Calculated properties

Task: estimate the HSE result for silver carbide (AgC) (space group P-6m2).
Answer: theoretical band gap 1.51 eV

Task: estimate the HSE result for LiPOF4 (space group C2/c).
Answer: theoretical band gap 8.22 eV

Q: What does r2SCAN+rVV10 give for Os2Sb3AsTe2 (space group P-1)?
A: The theoretical band gap is 0.00 eV.

Task: estimate the HSE result for thallium molybdenum fluoride (TlMo2F7) (space group I4/mmm).
Answer: theoretical band gap 3.35 eV